DFT results

SiO2 on the {0001} faces of 4H-SiC, Si vacancy (charge +1; spin moment 1 μB; 5.8 Å into the 4H-SiC from the interface at the Si face (0001) of 4H-SiC; nearest its centre are C at 0.5 Å, C at 1.6 Å and C at 1.7 Å) in a stack; PBEsol on HSE06 geometries (remark: atoms' shifts narrowly missed their lab check; one small model of the interface; atoms move off their sites); initial-state shift in the 1s binding energy of one carbon atom caused by the defect centered 3.5 Å away 0.64 eV